{"compound": "tetragonal SnMg4Ca4Ge3", "space_group": "I4mm", "method": "SCAN+rVV10", "remark": "doubtful: it includes the strain energy of another functional's geometry", "ΔE_f [eV atom⁻¹]": -0.60}
{"compound": "Sr2Pd3In", "space_group": "R-3m", "method": "HSE06", "ΔE_f [eV atom⁻¹]": -0.77}
{"compound": "CdTiSeO6", "space_group": "P312", "method": "LDA", "ΔE_f [eV atom⁻¹]": -1.73}
{"compound": "rhombohedral VTi2ZrN4", "space_group": "R3m", "method": "r²SCAN", "ΔE_f [eV atom⁻¹]": -1.70}
{"compound": "tetragonal Al8Si", "space_group": "I4/mmm", "method": "OFR2", "remark": "doubtful: it includes the strain energy of another functional's geometry", "ΔE_f [eV atom⁻¹]": 0.06}
{"compound": "ZrRuRhGa", "space_group": "F-43m", "method": "BEEF-vdW", "ΔE_f [eV atom⁻¹]": -0.77}
{"compound": "hexagonal InSn2Au3", "space_group": "P-6m2", "method": "r²SCAN", "remark": "doubtful: it includes the strain energy of another functional's geometry", "ΔE_f [eV atom⁻¹]": 0.09}
{"compound": "AgRhTe2", "space_group": "R-3m", "method": "MS1", "ΔE_f [eV atom⁻¹]": -0.29}
{"compound": "orthorhombic In5N2PSb2", "space_group": "Imm2", "method": "PBEsol", "ΔE_f [eV atom⁻¹]": 0.13}
{"compound": "rhombohedral NiTlF6", "space_group": "R-3", "method": "rMS-RPBEl", "remark": "doubtful: it includes the strain energy of another functional's geometry", "ΔE_f [eV atom⁻¹]": -1.48}
{"compound": "rhombohedral VScN2", "space_group": "R-3m", "method": "LAK", "remark": "doubtful: it includes the strain energy of another functional's geometry", "ΔE_f [eV atom⁻¹]": -1.57}
{"compound": "rhombohedral CoRu4Mo", "space_group": "R3", "method": "vdW-DF2", "remark": "doubtful: it includes the strain energy of another functional's geometry", "ΔE_f [eV atom⁻¹]": 0.15}
{"compound": "InGaBi2", "space_group": "P3m1", "method": "AM05", "ΔE_f [eV atom⁻¹]": 0.07}
{"compound": "triclinic GaAlZn3CdNa2S8", "space_group": "P1", "method": "LDA", "ΔE_f [eV atom⁻¹]": -1.01}
{"compound": "hexagonal NbSe", "space_group": "P63/mmc", "method": "r2SCAN+SOC", "ΔE_f [eV atom⁻¹]": -0.63}
{"compound": "Nb2IrCo3", "space_group": "R-3m", "method": "RPA@r2SCAN", "ΔE_f [eV atom⁻¹]": -0.21}
{"compound": "Cs4Na2Li2Te3Se", "space_group": "Fmm2", "method": "r2SCAN+D3(BJ)", "remark": "doubtful: it includes the strain energy of another functional's geometry", "ΔE_f [eV atom⁻¹]": -1.27}
{"compound": "Nb4C2SiSn", "space_group": "P-6m2", "method": "MS2", "remark": "doubtful: it includes the strain energy of another functional's geometry", "ΔE_f [eV atom⁻¹]": -0.53}
{"compound": "trigonal Sc4SnTe7", "space_group": "P-3m1", "method": "r2SCAN+rVV10", "ΔE_f [eV atom⁻¹]": -1.19}
{"compound": "hexagonal AlZn3", "space_group": "P63/mmc", "method": "PET-OMat-S (machine-learned potential)", "ΔE_f [eV atom⁻¹]": 0.03}
{"compound": "hexagonal RhTiSc", "space_group": "P-62m", "method": "r²SCAN", "ΔE_f [eV atom⁻¹]": -0.66}
{"compound": "SrCaTi2O6", "space_group": "R3", "method": "PBEsol", "ΔE_f [eV atom⁻¹]": -3.17}
{"compound": "orthorhombic ZrSi", "space_group": "Cmcm", "method": "LAK", "remark": "doubtful: it includes the strain energy of another functional's geometry", "ΔE_f [eV atom⁻¹]": -0.48, "measured": "ZrSi (phase not stated): formation enthalpy -155 kJ/mol (298 K)"}
{"compound": "hexagonal RuTa2N", "space_group": "P-6m2", "method": "MS-PBEl", "ΔE_f [eV atom⁻¹]": -0.39}